Computed values

crystal	symmetry	case	method	remark	result
Al-Ir compound Al3Ir	P63/mmc	randomly located aluminum vacancy defects (V_Al), Al-site fraction 8%, overall site fraction 6.2/100	DFT (PBEsol)	the perfect host distorts too	smallest nearest-neighbour separation between iridium atoms 3.68 Å; smallest separation between any iridium atom and its nearest aluminum neighbour 2.34 Å; smallest nearest-neighbour separation between aluminum atoms 2.58 Å
iridium monosilicide (IrSi)	Pnma	randomly located iridium vacancy defects (V_Ir), Ir-site fraction 6%, overall site fraction 3.0/100	DFT (PBEsol)	-	smallest nearest-neighbour separation between iridium atoms 2.78 Å; smallest separation between any iridium atom and its nearest silicon neighbour 2.32 Å; smallest nearest-neighbour separation between silicon atoms 2.39 Å